Calculated properties

When BaMg$_4$Y in P$\bar{6}$m2, No. 187 is calculated with revPBE, the calculated E$_{gap}$ is 0.00 eV.
We ran PBE+D3(BJ) on InGa2Al3N6 in P1 and found that its calculated widest DOS gap near the Fermi level E$_F$ is 1.748 eV and its calculated gap between the highest occupied and lowest unoccupied levels is 1.748 eV.
We ran PBE0@PBE on a sheet of Zr2SnPtS8 in C2/m (2 layers) and found that its calculated minimum direct band gap is 2.603 eV.
We ran PBE+D3(BJ) on GeSSe in P3m1, No. 156 (remark: without LO-TO splitting) and found that its maximum zone-center phonon frequency (no LO-TO splitting) is 355 cm-1.
When Cu in I4/mmm (under -0.8% of biaxial strain in the (001) plane) is calculated with GGA-PBE, the cell parameter a is 2.554 Å and the unit-cell parameter c is 3.659 Å.
We ran vdW-DF-cx on Ta2SeS4 in C2/m and found that its DOS near E$_F$ (about ±0.4 eV) is 0.350 states/eV per atom and its mixing energy relative to Ta$_2$S$_5$ and Ta$_2$Se$_5$ in the C2/m structure is -11.42 meV atom⁻¹.
When the (10$\bar{1}$0) surface plane of CuTiSn in P6$_3$mc, No. 186 (7.7 Å thick film) is calculated with GGA-PBE, the work function Φ is 4.49 eV.
We ran PET-OMAD-S+D3(BJ) (machine-learned potential) on a neutral tellurium-on-selenium antisite defect (TeSe) (next to 1 Bi and 2 Sb) in Bi$_3$Sb$_3$Se$_4$Te$_5$ in P1, No. 1 (30 atoms per supercell, pure elements as reference) and found that its formation enthalpy is 0.17 eV.
When KMnO₂ in Pnma, #62 is calculated with vdW-DF-cx, the largest local spin magnetic moment μ$_{spin}$ is 3.393 μB.
We ran DFT-LDA on a free-standing 2D crystal of ordered MoSe$_{0.5}$S$_{1.5}$ and found that its ΔH$_f$ is -0.97 eV/atom.
When ordered InP$_{0.25}$As$_{0.75}$ in Cm, No. 8 is calculated with GGA-PBE, the volume is 28.8 A^3/atom.
We ran rSCAN on the (110) surface of NiCu5 in P4/mmm (5.3 Å film) (remark: doubtful) and found that its DOS near E$_F$ (about ±0.2 eV) is 0.454 states/eV per atom.
We ran r²SCAN on a neutral vacant silicon site (VSi) (site 5 of 5) in GeSi$_5$ in Cmc2$_1$, No. 36 (Ge-rich limit, 36-atom supercell) and found that its formation enthalpy is 3.69 eV.
We ran HSE06@PBE on Mg2CdSnO4 in Pm and found that its calculated widest DOS gap near the Fermi level E$_F$ is 1.264 eV and its calculated gap between the highest occupied and lowest unoccupied levels is 1.264 eV.
We ran MACE-MPA-0 (machine-learned potential) on ordered Sr$_{0.5}$Ca$_{1.5}$ZnN$_2$ in Amm2, No. 38 and found that its volume is 17.1 A^3/atom.
We ran PBEsol+D3 on a free-standing 2D crystal of Zn$_2$NCl in P3m1, No. 156 (1-layer) (remark: doubtful) and found that its valence band maximum below the vacuum level is 4.08 eV.
When a free-standing 2D crystal of rucklidgeite (PbBi$_2$Te$_4$) (1-layer) is calculated with GGA-PBE, the valence band maximum below the vacuum level is 4.62 eV.
When the (100) surface plane of PtAuSn$_8$ in C222, No. 21 (9.7 Å thick film) is calculated with r²SCAN (remark: doubtful: the cells may differ in a second way, such as a distortion that only some of them made, so their differences needn't come from the stated change), the DOS near E$_F$ (about ±0.2 eV) is 0.474 states/eV per atom.
When the (001) surface plane of GeSiN$_2$O in P2$_1$, No. 4 (19.3 Å thick film) is calculated with revPBE, the valence band maximum below the vacuum level is 6.19 eV.
We ran r²SCAN on lanthanum-site calcium (CaLa) in LaBC in I4mm, No. 107 (substituted fraction x = 1/8) and found that its substitution energy is 1.63 eV.
When HfPtS$_4$ in C2/m, No. 12 is calculated with PBE0, the calculated E$_{gap}$ is 1.92 eV.
We ran r²SCAN on the (010) surface plane of ordered InP$_{0.5}$As$_{0.25}$Sb$_{0.25}$ in Cm, No. 8 (6.6 Å thick film) (remark: doubtful: it includes the strain energy of another functional's geometry) and found that its surface energy γ is 0.61 J/m².
We ran HSE06+D3(BJ) on ordered BiSbS$_{1.5}$Te$_{0.5}$Se in Pm, No. 6 and found that its calculated E$_{gap}$ is 0.74 eV.
We ran GGA-PBEsol on ordered ZnS$_{0.6}$Te$_{0.3}$Se$_{0.1}$ in P1, No. 1 and found that its density ρ is 4.970 g/cm³, its mean nearest-neighbour (NN) spacing is 2.375 Å, its cell parameter a is 5.594 Å, its b lattice parameter is 8.835 Å, its unit-cell parameter c is 8.842 Å and its avg. distance from Se to its 4 NNs is 2.456 Å.